PBE0-D3(BJ)//ωB97X-D3(BJ) predicts that gaseous SiH2 (name: silylene) (remark: this method's mean absolute error is over its lab check's limit) has an adiabatic electron affinity of 1.24 eV.

r2SCAN+rVV10 predicts that one H2O molecule in standard-density a-SiO₂ network prepared by the bond-switch technique (most stable site in a single supercell, center 2.62 Å from the nearest unperturbed host atom, shortest guest–host distance d(H–O) = 2.00 Å, static) (remark: the glass is a bond-switching model) has a harmonic wavenumber of the guest with the glass held still (7th highest mode) of 210 cm-1, a harmonic wavenumber of the guest with the glass held still (8th highest mode) of 150 cm-1 and a harmonic wavenumber of the guest with the glass held still (9th highest mode) of 80 cm-1.

r2SCAN+rVV10 gives the reaction SiH4(g) → SiH3* + H* (dissociative adsorption) at two bonded surface atoms (bare Ge and bare Ge) on otherwise hydrogen-terminated Si(110) surface (periodic surface cell, 1.25 nm²) (remark: not checked against measurements) an adsorption energy before reaction (negative if bound) of -0.32 eV and a reaction energy (from the separated reactants to the product) of -1.74 eV.

r2SCAN+rVV10 gives sphalerite-type GaN with Mg and Si occupying 8.33% and 8.33% of the cation sublattice, respectively (fully relaxed, single Ga₄₀Mg₄Si₄N₄₈ SQS) an effective coordination number of Ga of 4.0, a mean bond length of Ga of 1.942 Å, an effective coordination number of Si of 3.9, a mean bond length of Si of 1.774 Å, an effective coordination number of Mg of 4.0 and a mean bond length of Mg of 2.028 Å.